TbSBr in Pmmn / r²SCAN+D3(BJ) (remark: not the ground state) / maximum atom-resolved spin moment 5.806 μ_B
Cu2MoBr6 in R-3, under biaxial strain of +2.4% in the (0001) plane / LDA / density of states within about 0.2 eV of the Fermi energy 0.516 states/eV per atom / near-EF spin polarization 99.78 % / maximum atom-resolved spin moment 2.055 μ_B
Rb2PbCd2S4 in C2/m / PET-MAD-S 1.6 (machine-learned potential) / B0 29 GPa
HfZrSnS6 in Cm, under biaxial strain of +1% in the (001) plane / rVV10 / lowest ω_opt(Γ) (< 0 if imaginary) 48.00 cm-1